Crystal	Symmetry	Theory	Electron band mass [mₑ]
sodium hexafluoroscandate (Na3ScF6)	Fm-3m	DFT-r2SCAN	0.61